Simulation summary

Q: What does r²SCAN+rVV10 give for the band of the O-H stretch of weakly hydrogen-bonded OH bonded to Si (one mode per cell) at the reacting site before the step O-H* + O-MoCl4* → (O)2MoCl3* + HCl (earlier: MoCl5 binds at O-H and loses Cl as HCl) on amorphous SiO2 surface model (OH coverage = 4.1 nm⁻²) (lateral cell size 1.5 nm²) (remark: not checked against measurements; one small patch, and a learned potential made the glass)?
A: The IIR per cell (E ⊥ surface) is 83 km/mol.

Task: estimate the r²SCAN+rVV10 result for the band of the rock of SiH3 bonded to Ge (2 modes per cell) at the reacting site after the step SiH4(g) → SiH3* + H* (at the two atoms of one dimer (bare Ge and bare Ge)) on otherwise H-covered Si(001)-2×1 (2.4 nm² cell) (remark: not checked against measurements; the product may have lower forms).
Answer: IIR per cell (E ⊥ surface) 0.8 km/mol

Q: What does r²SCAN+rVV10 give for the band of the umbrella of CH3 bonded to C (2 modes per cell) at the reacting site before the step ZnEt* → Zn* + Et* (earlier: ZnEt2 dissociates at its bond to Et) on uncovered (0001) face of ruthenium (lateral cell size 1.0 nm²) (remark: not checked against measurements)?
A: The IIR per cell (E ⊥ surface) is 3.7 km/mol.

Task: estimate the rev-vdW-DF2 result for the band of the symmetric C-H stretch of CH3 bonded to C (one mode per cell) at the reacting site after the step Ru(EtCp)2 → C14H17Ru* + H* (Ru(EtCp)2 dissociates at a C-H bond of an ethyl's CH3) on Ir(111) with a (2×2) O adlayer at quarter-monolayer coverage in fcc hollows (lateral cell size 1.0 nm²) (remark: not checked against measurements; the product may have lower forms).
Answer: IIR per cell (E ⊥ surface) 1.7 km/mol

Task: estimate the rev-vdW-DF2 result for the band of the scissor of NH2 bonded to Hf and Si (one mode per cell) at the reacting site after the step N-Hf(NH2)(NMe2)2* + NH3 → N-Hf(NH2)2(NMe2)* + HNMe2 (earlier: Hf(NMe2)4 binds at N-H and loses NMe2 as HNMe2, then NH3 replaces the grafted group's NMe2 with NH2, releasing HNMe2) on β-Si3N4(0001) (NH2: 6.0 nm⁻², NH: 6.0 nm⁻²) (lateral cell size 1.5 nm²) (remark: not checked against measurements; the product may have lower forms).
Answer: IIR per cell (E ⊥ surface) 2.7 km/mol

Task: estimate the rev-vdW-DF2 result for the band of the symmetric B-H stretch of BH2 bonded to Ge (one mode per cell) at the reacting site after the step BH3(g) → BH2* + H* (at two bonded surface atoms (bare Ge and bare Ge)) on otherwise H-covered Ge(110) (1.4 nm² cell) (remark: not checked against measurements; the product may have lower forms).
Answer: IIR per cell (E ⊥ surface) 25 km/mol

Task: estimate the r²SCAN+rVV10 result for the band of the skeletal bend at OH bonded to Ga and In (mixed with the skeletal bend at C bonded to three C and N; In-O stretch of OH bonded to Ga and In; one mode per cell) at the reacting site before the step O-SiH2(NHtBu)* + H2O → O-SiH2(OH)* + tBuNH2 (earlier: SiH2(NHtBu)2 binds at O-H and loses NHtBu as tBuNH2) on amorphous InGaZnO4 surface model (OH coverage = 6.9 nm⁻²) (lateral cell size 1.2 nm²) (remark: not checked against measurements; one small patch, and a learned potential made the glass; less sure, as it couples to atoms that were held).
Answer: IIR per cell (E ⊥ surface) 0.1 km/mol

Q: What does rev-vdW-DF2 give for the band of the symmetric Mo-C stretch of CH2 bonded to C and three Mo (mixed with the skeletal bend at CH2 bonded to C and three Mo; skeletal bend at Mo bonded to C and 10 Mo; one mode per cell) at the reacting site after the step ZnEt2 → ZnEt* + Et* on uncovered (110) face of molybdenum (lateral cell size 1.1 nm²) (remark: not checked against measurements; the product may have lower forms)?
A: The IIR per cell (E ⊥ surface) is 0.0 km/mol.